Q: What does r²SCAN+rVV10//rev-vdW-DF2 give for the reaction Hf(N(CH3)2)2(NH2)* → Hf(N(CH3)2)(NH2)* + N(CH3)2* on Hf/N-terminated HfN(100) (remark: this method puts whole depositions too far uphill; the program warned about an electronic state)?
A: The ΔE of reaction with adsorbates at infinite separation is 0.21 eV.

Q: What does RPBE ΔSCF on r²SCAN+rVV10 geometries give for a Cl atom (in ClGe; bonded to Ge) of reacted GeCl4 (split into ClGe (on Ru) and 3 × Cl (on Al and Ru)) on pristine RuAl (110) facet (θ = 1.00 nm⁻²) (remark: not checked against measurements; other products may be lower; a charge-transfer final state, so the main line may lie higher)?
A: The ΔE_B(Cl 2p3/2) relative to Ge-bonded Cl in GeCl4 gas with the surface's pre-adsorption work function added is -3.34 eV.

Q: What does r2SCAN give for C substituting for O in an orthorhombic Hf0.5Zr0.5O2 stack between TiN(111) electrodes with 5.6 nm⁻² excess O (1.4 Å from the outermost electrode layer at interface 2, site with 3 Ti + 1 Zr nearest neighbours, areal density 6.3×10¹³ cm⁻²) (remark: one site in one model; not checked against measurements)?
A: The formation energy for an electron chemical potential equal to the electrode Fermi level, using graphite and gas-phase O2 molecules as references is 4.37 eV.

Task: estimate the r²SCAN+rVV10 result for butyl(dimethylamino)dimethylsilane adsorbed on clean copper (111) surface (lateral cell area: 1.48 nm²).
Answer: adsorption energy of the intact molecule, negative when bound -1.31 eV

Q: What does rev-vdW-DF2 give for SiF3I* on the Si-terminated RhSi(011) surface (MnP structure type, axes b < a < c) (remark: this method missed its lab check on binding energies)?
A: The harmonic Gibbs free energy of adsorption at 10 Pa and 200 °C is 0.76 eV, the harmonic Gibbs free energy of adsorption at 10 Pa and 300 °C is 1.00 eV and the harmonic Gibbs free energy of adsorption at 10 Pa and 400 °C is 1.24 eV.

Q: What does r2SCAN give for an O atom (of a hydroxyl; neighbours Zn at 2.01 Å (which has 4 O), In at 2.12 Å (5 O); H at 0.971 Å; 0.97 Å from the defect) at interstitial H (charge -1; as a hydroxyl; nearest metals Zn at 2.4 Å, Zn at 2.5 Å, In at 2.7 Å, In at 2.7 Å and In at 3.5 Å) in amorphous oxide of In and Zn in the atomic ratio 5:1 (remark: such values missed their lab check; a learned potential made the glass; it may ionize in a larger cell; metals trap two of the electrons, and in HSE06 such forms are almost never as stable as charge +1; includes a lasting rearrangement of the glass)?
A: The NQCC C_Q for ¹⁷O is -6.64 MHz and the quadrupole asymmetry parameter η is 0.51.

Task: estimate the r²SCAN+rVV10 result for a surface Ni atom (bonded to 6 Al and 3 Ni, and to C of the adsorbate; 0.1 Å below the adsorbate-free surface's top heavy atom; one of 2 alike) beside reacted Cr(CO)6 (split into C5CrO5 (on Al and Ni) and CO (on Ni)) on bare NiAl(110) (coverage 1.08 per nm²) (remark: other products may be lower).
Answer: minimum Ni–Al bond length 2.36 angstrom, maximum bond distance r_max(Ni–Al) 2.62 angstrom, min. Ni-Ni bond distance 2.63 angstrom, longest Ni-Ni bond distance 2.86 angstrom and d(Ni–C_ads) 1.86 angstrom

Q: What does r²SCAN + Landauer transport give for the C54 TiSi2(001) / 7 atomic planes of N-terminated rock-salt TaN(111) / C54 TiSi2(001) junction (stacked bottom to top, 3:7:3 surface unit cells, max. strain 0.4%, successive twists of 18° and 18° between close-packed directions, a < b < c setting) (remark: this method missed its lab check on sharp joins of pure metals; an idealized interface)?
A: The area-specific resistance is 3.72 fΩ m², the mean reflection coefficient for electrons is 66.8 % and the Landauer conductance per unit cross-sectional area is 0.1794 ×10¹⁵ S/m².

Task: estimate the r2SCAN result for a Ga atom (bonded to 5 O; 3.59 Å from the defect) at an O vacancy holding one H (charge +1; as H on metal; the missing O was bonded to 2 Ga and 1 Zn; nearest metals Ga at 1.8 Å, Zn at 2.2 Å, Ga at 2.8 Å, Ga at 3.1 Å and Ga at 3.3 Å) in amorphous Ga-Zn oxide (Ga:Zn = 2:1) (remark: not checked against measurements; a learned potential made the glass; without the cell's charged background, about 0.2 eV higher per unit of positive charge; with the core hole its sign may differ).
Answer: ΔE_B(Ga 1s, initial state) with respect to the pristine-film Ga average -0.18 eV and defect-induced initial-state shift in the Ga 1s binding energy of the same atom -0.27 eV

Task: estimate the r²SCAN with a full core hole result for an O atom (neighbours Zn at 1.87 Å (which has 4 O), Zn at 1.94 Å (4 O), In at 2.03 Å (5 O)) in melt-quenched amorphous InGaZnO4 (quench rate 270 K/ps) (no defects, quench #3, broadening = 1 eV, energy calibrated to expt. ZnO peak) (remark: not checked against measurements; a learned potential made the glass).
Answer: σ_peak (O K-edge absorption, 1st of 3 peaks) 0.83 Mb, O K-edge absorption cross section at the 2nd of 3 peaks 0.74 Mb and O K-edge absorption cross section at the 3rd of 3 peaks 0.74 Mb

Q: What does PBEsol give for F_i at the t-MoSi2(110)/3C-SiC(111) CSL interface (Si-terminated SiC) (0.71 nm² of interface per solute atom, surface cell ratio 4:9, relative rotation 0.1°, residual SiC strain -2% / -2.3%) (remark: not checked against measurements; an idealized interface, with no sites tried inside the SiC)?
A: The E_seg at the most stable site, relative to a bulk MoSi2 interstitial site (negative = bound) is -4.62 eV.

Task: estimate the PBEsol on r²SCAN geometries result for Li diffusion by exchange with a vacancy in WSi2 [I4/mmm, tetragonal] (Si-site substitutional–vacancy pair, vacancy also on the Si site) (remark: not checked against measurements; may not be converged with the cell's size).
Answer: solute–vacancy binding enthalpy at 0 K (positive when the pair is bound) -0.43 eV